* amorphous InGaZnO4 (cooled at 3 K/ps), Ga atom (neighbours O at 1.86, 1.86, 2.10 and 2.12 Å; H at 1.61 Å; nearest metal Zn at 3.09 Å; 1.5 Å from the defect) at an O vacancy holding one H (charge +1; as H on metal; the missing O was bonded to 1 In and 2 Ga; nearest metals Ga at 1.5 Å, Ga at 2.0 Å, In at 2.5 Å, In at 3.2 Å and Ga at 3.6 Å): r2SCAN (remark: not checked against measurements; a learned potential made the glass; includes a lasting rearrangement of the glass; without the cell's charged background, about 0.2 eV higher per unit of positive charge; with the core hole its sign may differ) initial-state Ga 1s core-level binding energy shift relative to the Ga average in the defect-free film 0.65 eV, initial-state chemical shift of the Ga 1s XPS binding energy from the same atom's defect-free value 0.24 eV
* glassy Ga2O3, Ga atom (bonded to 5 O; 3.40 Å from the defect) at interstitial H (charge -1; as a hydroxyl; nearest metals Ga at 2.4 Å, Ga at 2.4 Å, Ga at 2.8 Å, Ga at 3.2 Å and Ga at 3.4 Å): r2SCAN (remark: not checked against measurements; a learned potential made the glass; metals trap two of the electrons, and in HSE06 such forms are almost never as stable as charge +1; includes a lasting rearrangement of the glass; without the cell's charged background, about 0.2 eV higher per unit of positive charge; with the core hole its sign may differ) initial-state Ga 1s core-level binding energy shift relative to the Ga average in the defect-free film -0.06 eV, initial-state chemical shift of the Ga 1s XPS binding energy from the same atom's defect-free value -0.14 eV